formula, space group, case, functional, result
rhombohedral ordered InSe0.75S0.25, R3m, at 2 GPa, HSE06+D3(BJ), frequency of the lowest Γ-point optical mode (negative values denote imaginary frequencies) 29.70 cm^-1
monoclinic Sr2ZnN2, C2/m, -, r2SCAN meta-GGA, "frequency of the lowest Γ-point optical mode (negative values denote imaginary frequencies) 92.81 cm^-1; lattice thermal conductivity at 300 K, averaged over x, y and z 2.842 W/m-K; average lattice thermal conductivity of the isotopically pure crystal at 300 K 2.857 W/m-K"
rhombohedral TaS2, R-3m, -2.4% uniaxial strain along [1-100], DFT-LDA, frequency of the lowest Γ-point optical mode (negative values denote imaginary frequencies) 223.1 cm^-1
NaLiAgSb, F-43m, -, DFT (PBEsol), frequency of the lowest Γ-point optical mode (negative values denote imaginary frequencies) 92.26 cm^-1